HfSc2MnRu2 (space group I4/mmm)
functional: vdW-DF2
N(E) within ~0.4 eV of EF: 0.813 states/eV per atom
near-EF spin polarization: -44.84 %
maximum local spin moment: 1.783 μB

LiBa2AgP2 (space group P-6m2), (11-20) surface plane, 4.4 Å film
functional: HSE
surface formation energy: 0.59 J/m^2

Sc3In3AlN7 (space group R3m), substitutional Y on the Sc site (site 1 of 3), 1 in 9
functional: optB88-vdW
calculated widest gap in the density of states around EF: 1.145 eV
calculated occupied-unoccupied gap: 1.145 eV

Zr3RhN, (110) film, about 9 Å thick (on the ordered crystal's own axes), with Sn for the outermost Zr
functional: GGA-PBEsol
N(E) within ~0.2 eV of EF: 0.673 states/eV per atom

Zn2CdIn3P3Se3 (space group Cm)
functional: HSE
average electron effective mass: 0.10 m_0

Cs2AuAs (space group Cmcm)
functional: r²SCAN
formation enthalpy: -0.63 eV per atom

h-BN (space group P63/mmc), atomically thin sheet, 5 layers
functional: r²SCAN
ionization potential (IP): 6.08 eV

Hf5Ti2C7 (space group C2/m), substitutional Si on the C site (site 2 of 4), 1 in 21
functional: r²SCAN
N(E) within ~0.4 eV of EF: 0.155 states/eV per atom

Ra2TeH2 (space group I4/mmm)
functional: GGA-PBEsol
average electron effective mass: 0.35 m_0

Hf3Sn2S5Se5 (space group P3m1), In substituting for Sn (site 2 of 2), 1 in 6
functional: rVV10
remark: doubtful
total magnetization of the cell: 0.120 μB
maximum local spin moment: 0.027 μB

Cd5S4Se (space group I-4), (100) surface plane, 9.3 Å film
functional: r²SCAN+rVV10
ionization potential (IP): 6.01 eV

Ba3CaMg (space group Cmcm)
functional: r²SCAN+SOC
formation enthalpy: 0.04 eV per atom

V8Mo (space group I4/mmm), (100) surface, 13.4 Å film
functional: r²SCAN
surface formation energy: 2.71 J/m^2

Co2Ge3O8 (space group C2/m), (100) surface plane, 14.3 Å film
functional: HISS
maximum local spin moment: 2.683 μB

Sc2GaAl2N5 (space group Imm2), neutral Al-on-Sc antisite (site 1 of 2), 50-atom cell, from the pure elements
functional: r²SCAN
defect formation energy: 0.29 eV

CaMnCl4, Cr substituting for Mn in a sheet, 1 in 6
functional: HISS
CBM depth below vacuum: 3.05 eV